Calculated properties

| crystal | space group | method | atomisation energy per atom calculated with AFQMC [eV/atom] | correlation fraction of the cohesive energy (E_coh^corr/E_coh) [%] | experiment |
|---|---|---|---|---|---|
| chalcopyrite ZnSiAs2 | I-42d | AFQMC on cohesion (with the RPA's size correction) | 3.27 | 51 | - |
| ZrCaN2 | R-3m | AFQMC on cohesion (with the RPA's size correction) | 6.176 | 41 | - |
| Rb2NaAsF6 | Fm-3m | AFQMC on cohesion (with the RPA's size correction) | 3.762 | 39 | - |
| Ba2CaTeO6 | Fm-3m | AFQMC on cohesion (with the RPA's size correction) | 5.13 | 42.6 | - |
| GaSiAs | Imm2 | AFQMC on cohesion (with the RPA's size correction) | 3.78 | 45.3 | - |
| KCs2AsF6 | Fm-3m | AFQMC on cohesion (with the RPA's size correction) | 3.745 | 40 | - |
| Mg3N2 | P-3m1 | AFQMC on cohesion (with the RPA's size correction) | 3.669 | 46 | Mg3N2 (Ia-3): cohesive energy = 442.96 kcal/mol, or 3.8417 eV per atom (enthalpy of atomisation at 298.15 K) |
| CaAg2Se2 | P-3m1 | AFQMC on cohesion (with the RPA's size correction) | 3.49 | 40 | - |
| Pb2Na2Ge2O7 | P-3 | AFQMC on cohesion (with the RPA's size correction) | 4.54 | 44 | - |
| Na3AsS4 | I-43m | AFQMC on cohesion (with the RPA's size correction) | 3.26 | 44 | - |
| LiCa4B3N6 | Im-3m | AFQMC on cohesion (with the RPA's size correction) | 5.32 | 34 | - |
| ordered Ge0.5Si0.5O2 | C2221 | AFQMC on cohesion (with the RPA's size correction) | 5.709 | 34 | - |